Calculated properties

compound  case  theory  avg. bond length (stretching bonds) [angstrom]
(101)-oriented alpha-cristobalite SiO2 with 4.9 Q3 Si-OH surface sites per nm²  band of the O-H stretch of weakly hydrogen-bonded OH bonded to Si (the lower in wavenumber of 2 such; one mode per cell) at the reacting site before the step O-H* + Hf(NEt2)4 → O-Hf(NEt2)3* + HNEt2, simulation cell of 1.6 nm²  rev-vdW-DF2  0.981